Computed values

PBEsol run on single Co adatom on uncoated InP(110), including any reaction with the surface (remark: the same calculation in r2SCAN+rVV10 missed its lab check; an atom lies within the surface; it reacts with the surface, and a lower structure may well be missing) finished: E_bind vs. free atom (> 0 if bound) = 3.93 eV
PBEsol (partly with r2SCAN force constants) + T-matrix and Boltzmann transport run on InN, hydrogen replacing nitrogen (H_{N}), charge +2, no free-carrier scattering, 1e20 defects/cm³, averaged over directions (remark: the same calculation in r2SCAN missed its lab check on dopants that give free carriers; the host's gap nearly or wholly closes in this functional; rough, as an atom is too loosely held to be harmonic) finished: phonon thermal conductivity at 300 K with the defect's mass mismatch but unchanged force constants = 111 W/(m K)
HSE06 run on absorbed moisture (a single H2O, molecular or as two -OH groups) in amorphous indium-gallium-zinc oxide with a metal atom ratio of 3:1:1, at a site beside a void where it rests at charge 0 as two hydroxyls, with O bonded to In at 2.18 Å, In at 2.25 Å, In at 2.27 Å, and O bonded to In at 2.20 Å, In at 2.21 Å, Fermi level at the conduction band minimum, against water vapour (remark: a learned potential made the glass; not checked against measurements, and a related check on crystals missed; without dispersion; one site in one model) finished: charged-state formation energy (q = 0) = -1.24 eV
rev-vdW-DF2//r2SCAN+rVV10 run on amorphous SiO2 with 4.1 OH per nm², reaction O-H* + MoCl5 → O-MoCl4* + HCl at a full inhibitor layer of butanoic acid (bound by nPrCOOH + OH* → C4H7O2* + H2O; 3.4 per nm²), less one molecule per cell,, 1.45 nm² cell (remark: not checked against measurements; an unconfirmed saddle; one patch of a glass that a learned potential made; the slab has a lower form) finished: apparent barrier (transition state vs. separated reactants) = -0.08 eV, reaction barrier from the adsorbed state = 0.95 eV, change in transition-state energy due to the inhibitor (inhibited − uninhibited, most favorable site on each) = 0.23 eV
HSE06 run on monoclinic ZrO2 (P21/c, monoclinic), niobium replacing zirconium (Nb_{Zr}) (remark: less sure for a partly filled d or f shell; the host's gap may be too narrow; this method missed its lab check) finished: trap level E_t − E_v (0/+) = 3.85 eV, trap depth E_c − E_t (0/+) = 1.42 eV, trap level E_t − E_v (-/0) = 4.47 eV, trap depth E_c − E_t (-/0) = 0.79 eV
scalar-relativistic r2SCAN run on antimony–barium neutral-atom pair in isolation, lowest electronic state found, classical scattering by the repulsive part of the potential, by centre-of-mass energy (remark: not checked against measurements) finished: cross section for momentum transfer at an energy of 100 eV = 6.33 Å², cross section for momentum transfer at an energy of 300 eV = 3.90 Å², cross section for momentum transfer at an energy of 1000 eV = 2.15 Å², cross section for momentum transfer at an energy of 3000 eV = 1.14 Å²
LDA run on monoclinic (P21/c) ZrO2 with Sc on 18.8% of the cation sites and compensating vacancies on 4.69% of the O sites, stress-free, one quasi-random Zr26Sc6O61 cell (remark: not checked against measurements) finished: short lattice constant of the pseudocubic cell = 5.106 Å, intermediate pseudocubic lattice constant = 5.140 Å, longest pseudocubic lattice parameter = 5.233 Å
B2GP-PLYP-D3(BJ)//ωB97X-D3(BJ) run on H⁻ + P channel in DEA to gaseous PH (remark: not checked against measurements) finished: thermochemical reaction threshold ΔE(0 K) = 2.48 eV
PBEsol on r2SCAN+rVV10 geometries run on substrate-free film of 10 cation planes cut parallel to (110) from a halite-type MgO crystal (Fm-3m), 2×2 cell, with 3 H2O taken up on each face per 50 Å² cell (remark: not checked against measurements) finished: energy relative to the bulk rock salt (Fm-3m) phase and free H2O at 0 K = 38.6 meV per cation
r2SCAN+rVV10 + transition-state theory with a kT/h prefactor run on near-interface Si dangling bond with three O back-bonds at SiO2/Si-strained Si0.75Ge0.25(001), 3.6 Å into the amorphous SiO2 from interface 2, total charge 0, reaction: Si-F + H2O → Si-OH + HF (remark: one path at one site in one model; not checked against measurements) finished: log10(k_f/s⁻¹) with zero-point energy correction at 125 °C = -1.2, log10(k_f/s⁻¹) with zero-point energy correction at 400 °C = 4.8
rev-vdW-DF2 run on substitutional C on the Si site 0.5 Å below the Si/Ti-terminated C54-TiSi2(131) surface, axes a < b < c (remark: this method missed its lab check on pure metals; a host atom moved far off its site) finished: ΔE for host + CH4(g) → host with C in place of one Si + 2 H2(g) + Si(s) = 2.68 eV, E_seg (vs. equivalent site 4.6 Å deep, negative when this site is preferred) = -1.41 eV
RPBE-D3//r2SCAN+rVV10 run on H2O adsorbate on the clean (110) face of rutile-structured GeO2, coverage 0.93 per nm², intact (remark: depends on the slab's thickness) finished: E_ad (negative values indicate attraction to the surface) = -1.02 eV
transition-state theory on ωB97M-V//r2SCAN+rVV10 run on amorphous HfO2 with 6.7 OH/nm², reaction O-H* + Hf(NMe2)4 → O-Hf(NMe2)3* + HNMe2 (Hf(NMe2)4 = tetrakis(dimethylamido)hafnium) at a full inhibitor layer of 2,2,6,6-tetramethyl-3,5-heptanedione (enol) (bound by Hthd + OH* → C11H19O2* + H2O; 1.7 per nm²), 1.19 nm² cell, gas at 10 Pa (remark: not checked against measurements; a surface atom is drawn up, over an unknown barrier; an unconfirmed saddle; one patch of a glass that a learned potential made; with estimated vibrations) finished: k_B T² d ln k/dT for the reaction from the adsorbed state at 250 °C = 1.77 eV, log10 of the first-order rate constant for reaction of the adsorbed species, in s⁻¹, at 250 °C = -7.2, log10 of the backward rate constant (s⁻¹) at 250 °C = 7.8, log10 of the reaction probability at 250 °C = -20.1
r2SCAN run on carbon-doped silicon (Fd-3m) with a substitutional dopant concentration of 7.7×10²⁰ cm⁻³ (1.56 at.%), periodic array of neutral dopants, at the undoped r2SCAN lattice, site symmetry -43m (remark: not checked against measurements) finished: ⟨d_NN⟩ around C = 2.029 Å, C displacement from the substitutional site = 0.00 Å, mean undoped-host bond length at the substitution site = 2.357 Å
ωB97M-V//ωB97X-D3(BJ) run on gas-phase dissociation AlMe2(NMe2)⁻ → AlMe2⁻ + NMe2 (remark: not checked against measurements; the ion is at best metastable) finished: dissociation energy (T = 0 K) = 2.89 eV
optB88-vdW//rev-vdW-DF2 run on dissociation of adsorbed CH3N(CH2)CHCHN(CH2)CH3 into adsorbed CH3N(CH2)CHCN(CH2)CH3 and an adsorbed H atom on Ni-terminated δ-Ni2Si(100) (axes b < a < c) (remark: not checked against measurements) finished: ΔE of reaction with adsorbates at infinite separation = 1.01 eV
r2SCAN run on one oxygen atom introduced into the amorphous Ru50Ta50 structure, mean over cells, at the most stable site (remark: a learned potential made the glass) finished: distance from O to the nearest host atom = 2.07 Å, coordination number of O = 4.7
transition-state theory with Eckart tunneling on r2SCAN-D4//ωB97X-D3(BJ) run on gas-phase abstraction Al(CH3CH(CH3)O)(CH3)2 + CH3 → Al(CH3CH(CH3)O)(CH2)(CH3) + CH4 finished: log10 k_HPL at 100 °C (k in cm³/molecule/s) = -17.6, log10 k_HPL at 200 °C (k in cm³/molecule/s) = -16.9, log10 k_HPL at 300 °C (k in cm³/molecule/s) = -16.4, log10 k_HPL at 400 °C (k in cm³/molecule/s) = -15.9
r2SCAN with semicore states run on amorphous InGaZnO4 generated with a cooling rate of 270 K/ps, O atom (bonded to 1 In, 1 Ga and 1 Zn at 1.86 to 2.08 Å), defect-free, quenched sample 5 (remark: such values missed their lab check; a learned potential made the glass) finished: C_Q (e²qQ/h) of ¹⁷O = 2.92 MHz
r2SCAN run on In-Ga-Zn oxide (amorphous, 2:2:1 metal atomic ratio), H atom (of a hydroxyl; nearest O at 0.979 and 2.12 Å; its O has Ga at 2.02 Å (which has 5 O), Zn at 2.07 Å (4 O), In at 2.48 Å (6 O)) at interstitial H (charge +1; as a hydroxyl; nearest metals Ga at 2.5 Å, Zn at 2.6 Å, In at 2.8 Å, In at 2.8 Å and In at 3.0 Å) (remark: such values missed their lab check, which had only other elements; a learned potential made the glass) finished: ²H quadrupole coupling C_Q (eQV_zz/h) = 0.258 MHz, quadrupolar asymmetry parameter η_Q = 0.07
transition-state theory on r2SCAN+rVV10 run on isolated Ru adatom on Cu(111) whose top layer contains Sn at a fraction of 1/4 (remark: not checked against measurements; functionals disagree on its spin; the added element's arrangement is assumed; the prefactor is assumed, and may be tenfold off) finished: adatom-surface atom exchange rate per path at 25 °C = 6.7e-06 s⁻¹, adatom-surface atom exchange rate per path at 100 °C = 0.022 s⁻¹, adatom-surface atom exchange rate per path at 250 °C = 230 s⁻¹, adatom-surface atom exchange rate per path at 400 °C = 40000 s⁻¹
PBEsol on HSE06 geometries run on GaN, nitrogen vacancy (V_{N}), charge +2, spin 1/2, about C3v symmetry, nucleus: N with 4 Ga at 1.90 to 1.97 Å, 1.9 Å from the atom with the most spin, mean of 3 alike (remark: this charge is never the stable one) finished: ¹⁴N isotropic hyperfine coupling constant = 4.45 MHz, ¹⁴N dipolar HFCC A_dip (A∥ = A_iso + 2A_dip) = 1.32 MHz, ¹⁴N nuclear quadrupole coupling constant = 0.63 MHz, Voronoi spin population of the atom = 0.027 electrons
LDA run on P42/nmc-phase Hf0.5Zr0.5O2 with 6.25% Ge cation substitution and uncompensated vacancies on 3.12% of the O sites, stress-free, one quasi-random Hf15Zr15Ge2O62 cell (remark: not checked against measurements) finished: theoretical bandgap energy (counting any defect levels) = 2.76 eV
ωB97X-D3(BJ) run on gaseous TeHMe⁺, doublet, cation of: hydrido(methyl)tellurium finished: Te–H interatomic distance (central atom to ligand) = 1.656 Å, Te–C distance = 2.104 Å, θ_C-Te-H = 95 degrees
r2SCAN+rVV10 run on bare W(110), reaction imidazole → C3H3N2* + H* (by C-H scission), 1.13 nm² cell finished: q_Bader of the reacting W atom at the transition state = 0.24 e, q_Bader of the reacting C atom at the transition state = 0.28 e, q_Bader of the reacting H atom at the transition state = -0.11 e
r2SCAN run on amorphous In2O3, O atom (bonded to 3 In at 2.08 to 2.20 Å), defect-free, quenched sample 3 (remark: such values missed their lab check; a learned potential made the glass) finished: C_Q (e²qQ/h) of ¹⁷O = 5.64 MHz, quadrupolar asymmetry parameter η_Q = 0.48
detailed balance with unit sticking on r2SCAN+rVV10//rev-vdW-DF2 run on adsorbed HCN on Al-terminated Al3Ta(110) (remark: the same calculation in rev-vdW-DF2 missed its lab check on binding energies) finished: log10 of the desorption rate constant in s⁻¹ at 200 °C = 2.8, log10 of the desorption rate constant in s⁻¹ at 300 °C = 5.3, log10 of the desorption rate constant in s⁻¹ at 400 °C = 7.0
ωB97X-D3(BJ) run on first-order saddle point on the gas-phase ligand-exchange pathway from WF6 + BCl3 to WClF5 + BCl2F, singlet path, step 2 of 2 finished: d(B–F) for the bond formed by the reaction = 1.41 Å, B-F Mayer bond order (bond formed by the reaction) = 0.88
RPBE run on a Si dangling bond (backed by three C) near the interface of nitrided SiO2 on the polar faces of 4H-SiC, 0.7 Å into the 4H-SiC from interface 1, the Si face, (0001), of 4H-SiC against nitrided SiO2, total charge 0, reaction: Si• + H2 → Si-H + H (remark: one path at one site in one model; the same calculation in HSE06 missed its lab check) finished: formation energy of the initial state from the neutral dangling bond and gas-phase H2 = 0.47 eV, asymptotic reaction energy (separated reactants to separated products) = 0.90 eV
HSE06 on r2SCAN+rVV10 geometries run on Sc-doped wurtzite GaN with Sc on 41.7% of cation sites, (0001) film at +1% biaxial strain, one quasi-random Ga28Sc20N48 cell, lowest unconstrained path found for polarization reversal in 48 formula units finished: theoretical bandgap energy (at the transition state) = 3.35 eV
PBEsol ΔSCF on r2SCAN+rVV10 geometries run on O(2×2)/Ru(0001) surface with hcp-site O at 1/4 ML coverage, C atom (bonded to N and 2 C; 2.8 Å above the adsorbate-free surface's top heavy atom) of intact adsorbed benzotriazole, coverage 0.99 per nm² (remark: its lab check passed, but had no case like this) finished: C 1s XPS peak position on a Fermi-referenced binding-energy scale calibrated with one measured line = 285.79 eV
PBEsol on HSE06 geometries run on Si, gold–carbon defect pair (Au_{Si}–C_{Si}), charge -1, spin 1, about C3v symmetry, nucleus: C with 3 Si at 1.92 Å and 1 Au at 2.26 Å, part of the defect, 2.26 Å from the atom with the most spin finished: carbon-13 contact hyperfine coupling = -2.58 MHz, dipolar part of the ¹³C hyperfine interaction, (A∥ − A_iso)/2 = -0.98 MHz, Voronoi spin population of the atom = 0.032 electrons